Calculated properties

VS4I [P-1] | r²SCAN+rVV10 | formation energy from the elements: -0.53 eV atom⁻¹
CaCu6As2 [P4/mmm] | r²SCAN | L* (CIELAB colour): 78 | colour parameter a*: -2 | CIELAB b*: 11 | CIE 1976 a,b chroma: 11
monoclinic MgMn5I12 [C2/m] | r²SCAN+U+rVV10 | Mg–I nearest-neighbor distance: 2.92 Å | Mn–I nearest-neighbor distance: 2.92 Å
Fe6GaGe [P4/mmm] | r²SCAN | interband imaginary permittivity ε″ at 0.5 eV: 55 | interband imaginary permittivity ε″ at 0.75 eV: 37 | interband imaginary permittivity ε″ at 1 eV: 42 | interband imaginary permittivity ε″ at 1.25 eV: 37 | interband imaginary permittivity ε″ at 1.5 eV: 32 | interband imaginary permittivity ε″ at 2 eV: 27
tetragonal ZrNi9Zn2 [P4/mmm] | r²SCAN | reflectivity for light of wavelength 450 nm: 54 % | reflectivity for light of wavelength 550 nm: 64 % | reflectivity for light of wavelength 633 nm: 68 % | reflectivity for light of wavelength 650 nm: 69 %
tetragonal PdSb2O4 [P4/ncc] | r²SCAN | width of the energy range where the principal components of Re ε differ in sign: 0.00 eV | average interband ε₂ between 800 and 2500 nm: 0.77
hexagonal Dy3Ru4Al12 [P63/mmc] | r²SCAN | g(E_F): 0.39 per eV per atom
trigonal KMgIrCl6 [P-31c] | r²SCAN+rVV10 | Ir–Cl nearest-neighbor distance: 2.36 Å | Mg–Cl nearest-neighbor distance: 2.49 Å | K–Cl nearest-neighbor distance: 3.07 Å
YHfCu10 [Pmmm] | r²SCAN | reflectivity for light of wavelength 450 nm: 51 % | reflectivity for light of wavelength 550 nm: 59 % | reflectivity for light of wavelength 633 nm: 65 % | reflectivity for light of wavelength 650 nm: 66 %
rhombohedral W2Cr3Mn [R-3m] | r²SCAN with spin–orbit coupling | magnetocrystalline anisotropy K: 4.64 MJ/m³ | MAE: 2.3 meV per magnetic atom
trigonal TlCrOsO6 [P312] | r²SCAN | Tl 6s PDOS at E_F (states/eV/Tl atom): 0.072 | Tl 6p PDOS at E_F (states/eV/Tl atom): 0.055 | Cr 3d PDOS at E_F (states/eV/Cr atom): 0.51 | Os 5d PDOS at E_F (states/eV/Os atom): 0.99 | O 2p PDOS at E_F (states/eV/O atom): 0.20
rhombohedral HgMn4Br8 [R-3m] | r²SCAN+U+rVV10 | T_CW: 9.2 K
tetragonal Sr3Zn2O4Cl2 [I4/mmm] | r²SCAN | density-of-states mass of conduction electrons: 0.65 m_e | conduction band effective density of states N_c at 300 K: 1.3e+19 per cm³ | spacing of the two lowest CBs: 1.91 eV | effective mass of a hole (m*_h): 0.74 m_e | m*_DOS,h: 1.9 m_e | effective DOS N_v (T = 300 K): 6.5e+19 per cm³
orthorhombic Ca3Cu7Ge4 [Imm2] | r²SCAN | interband imaginary permittivity ε″ at 3 eV: 12 | interband imaginary permittivity ε″ at 5 eV: 6.8
orthorhombic Zn2GaTaN4 [Pmn21] | r²SCAN shifted to the HSE06 gap | direct absorption edge (α = 1 μm⁻¹): 4.25 eV | calculated absorption onset energy minus bandgap: 0.39 eV | direct absorption edge (α = 10 μm⁻¹): 4.88 eV | coefficient of direct absorption for 589 nm light: 0.00 per μm | η_max of an ideal 0.5 μm thick solar cell (direct transitions only): 0.0 %
monoclinic RbK3Cu2As2 [Pm] | r²SCAN+rVV10 | volume per atom: 27.9 Å3/atom